DFT results

Mn3ZnC2 in P63/mmc, spins alternating (11-20) planes by hybrid DFT (HSE06) => calculated band gap 0.00 eV
HgCd4Te5 in Cm, at the lattice parameters of HgZn4Te5 by r2SCAN+rVV10 => me* 0.09 m0